DFT results

According to r²SCAN, amorphous Hf0.45Ti0.37Al0.18O1.91 (remark: a learned potential made the glass) has a static dielectric constant of 18.8.
At the r²SCAN level, amorphous As24Sb35Se41 (remark: a learned potential made the glass) shows a static dielectric constant of 29.9.
According to r²SCAN, amorphous Hf73Al27 oxynitride with 40% N (remark: a learned potential made the glass) has a static dielectric constant of 20.2.
According to r²SCAN, amorphous Ge0.64Nb0.21Ti0.09Bi0.06O2.075 (remark: a learned potential made the glass) has a static dielectric constant of 9.31.
At the r²SCAN level, amorphous Sn0.7Ge0.3O2 (remark: a learned potential made the glass) shows a static dielectric constant of 12.9.
At the r²SCAN level, amorphous Ge28Te62Se10 (remark: a learned potential made the glass) shows a static dielectric constant of 23.9.
At the r²SCAN level, amorphous Hf0.74Si0.26OxNy (N/(N+O) = 0.15) (remark: a learned potential made the glass) shows a static dielectric constant of 15.9.
At the r²SCAN level, amorphous Zn0.49Si0.3In0.21O1.405 (remark: a learned potential made the glass) shows a static dielectric constant of 10.7.
According to r²SCAN, amorphous Nb0.6La0.35Ti0.05O2.125 (remark: a learned potential made the glass) has a static dielectric constant of 21.5.
At the r²SCAN level, amorphous Zr0.87Si0.07Al0.06O1.97 (remark: a learned potential made the glass) shows a static dielectric constant of 22.5.
According to r²SCAN, amorphous Se95Si5 (remark: a learned potential made the glass) has a static dielectric constant of 7.56.
At the r²SCAN level, amorphous Si0.87Al0.13OxNy (N/(N+O) = 0.44) (remark: a learned potential made the glass) shows a static dielectric constant of 6.43.
At the r²SCAN level, amorphous Al0.57Zr0.22Hf0.21OxNy (N/(N+O) = 0.5) (remark: a learned potential made the glass) shows a static dielectric constant of 19.3.
At the r²SCAN level, amorphous Si0.47N0.26C0.16H0.11 (2.764 g/cc) (remark: a learned potential made the glass) shows a static dielectric constant of 10.6.
At the r²SCAN level, amorphous Si71Li17Na12 oxide (remark: a learned potential made the glass) shows a static dielectric constant of 5.30.
At the r²SCAN level, amorphous Al0.47Si0.28B0.25OxNy (N/(N+O) = 0.19) (remark: a learned potential made the glass) shows a static dielectric constant of 6.30.
According to r²SCAN, amorphous Ge8Se92 (remark: a learned potential made the glass) has a static dielectric constant of 7.87.
According to r²SCAN, amorphous Sn0.8Si0.12Al0.08O1.96 (remark: a learned potential made the glass) has a static dielectric constant of 13.8.
At the r²SCAN level, amorphous Si0.6Ca0.2Zr0.2O1.8 (remark: a learned potential made the glass) shows a static dielectric constant of 8.64.
According to r²SCAN, amorphous Al0.48Si0.47P0.05O1.785 (remark: a learned potential made the glass) has a static dielectric constant of 5.12.
According to r²SCAN, amorphous Ge31As14Se55 (remark: a learned potential made the glass) has a static dielectric constant of 11.1.
According to r²SCAN, amorphous Ge38Te46S16 (remark: a learned potential made the glass) has a static dielectric constant of 18.7.
At the r²SCAN level, amorphous Hf0.55Ti0.3Y0.15O1.925 (remark: a learned potential made the glass) shows a static dielectric constant of 21.2.
At the r²SCAN level, amorphous Hf41Al28La20Nb11 oxide (remark: a learned potential made the glass) shows a static dielectric constant of 17.6.
At the r²SCAN level, amorphous B0.37Si0.27Ba0.18P0.18O1.725 (remark: a learned potential made the glass) shows a static dielectric constant of 6.14.
According to r²SCAN, amorphous Si0.71B0.29O1.855 (remark: a learned potential made the glass) has a static dielectric constant of 3.66.
According to r²SCAN, amorphous In0.57Ga0.33Si0.1O1.55 (remark: a learned potential made the glass) has a static dielectric constant of 13.1.
At the r²SCAN level, amorphous 61.1SnO2–27.8GeO2–11.1In2O3 (mol%) (remark: a learned potential made the glass) shows a static dielectric constant of 13.3.
At the r²SCAN level, amorphous As23Sb23Se54 (remark: a learned potential made the glass) shows a static dielectric constant of 17.2.
According to r²SCAN, amorphous Ta0.64Hf0.29La0.07O2.285 (remark: a learned potential made the glass) has a static dielectric constant of 18.2.
According to r²SCAN, amorphous Si0.56Mg0.44OxNy (N/(N+O) = 0.48) (remark: a learned potential made the glass) has a static dielectric constant of 8.89.
According to r²SCAN, amorphous Ge25S14Se61 (remark: a learned potential made the glass) has a static dielectric constant of 7.13.